First-principles data

Formula  System  Method  Remark  Result
monoclinic HfO$_2$  defect pair of an aluminum dopant on a hafnium site and an aluminum dopant on a hafnium site, charge -2, atom: Al with 6 O at 1.87 to 2.21 Å, part of the defect  HSE06 ΔSCF on r²SCAN geometries  such values missed their lab check, which had only other elements  Al 2p core-level shift with respect to Al_Hf in the -1 charge state -0.47 eV
sapphire (Al$_2$O$_3$)  bismuth dopant on an aluminum site, charge -2, atom: Al with 6 O at 1.89 to 2.18 Å, 2.8 Å from the defect  HSE06 ΔSCF on r²SCAN geometries  such values missed their lab check, which had only other elements; less sure, as charge may have moved towards the hole  Al 2p BE shift vs. pristine crystal -0.95 eV